DFT results

3C-SiC (F-43m, #216), Cd_Si, defect density 1e20 cm-3, +1 charge state, 3 unpaired spins, electron-phonon scattering not included
functional: PBEsol (partly with r2SCAN force constants) + T-matrix and Boltzmann transport
remark: the same calculation in r2SCAN missed its lab check on dopants that give free carriers; the defect's scattering is probably a little low; leaves out scattering by the defect's spin or reorientation; may not be converged in the phonon mesh; from a small supercell, whose images affect the defect strongly; sensitive to a small gap between the defect's levels
κL (300 K, defect IFC perturbation only): 249 W/(m K)